Simulation summary

We ran DFT (PBEsol) on Li5AgI6 (P31m) and found that its mass density is 3.905 g/cm³, its mean distance to the closest neighbouring atom is 2.744 Å, its a-axis length is 7.791 Å, its cell parameter along the c axis is 7.313 Å, its average distance from Ag to its 4 nearest neighbors is 2.797 Å and its average distance from Li to its 4 nearest neighbors is 2.742 Å.

When TaV2Ni6Zn3 (Cmmm) is calculated with AM05, the DOS near EF (about ±0.4 eV) is 0.662 states/eV per atom.

When a (001)-oriented film of Sr3AgIn (t_film ≈ 11 Å, surface ∥ parent {110}_tet, Ga replacing the outermost In) is calculated with DFT (PBEsol), the mean distance to the closest neighbouring atom is 3.206 Å, the geometric thickness (center to center of the outermost atoms) is 8.599 Å and the nearest-neighbour separation between a substitutional atom and the host film is 3.158 Å.

When LTO La2CuO4 is calculated with DFT (r2SCAN), the DOS near EF (about ±0.4 eV) is 0.152 states/eV per atom.